Calculated properties

- O-precovered Ru(0001) (0.25 ML, hcp sites, 2×2), surface Ru atom (bonded to 9 Ru, and to O of the adsorbate; 1.2 Å below the adsorbate-free surface's top heavy atom) beside intact adsorbed iPrOH, areal coverage of 0.99 per square nanometer: r2SCAN on r2SCAN+rVV10 geometries Bader charge of Ru (ground state) 0.16 e, Bader charge of Ru (with the core hole, counting its charge) -0.14 e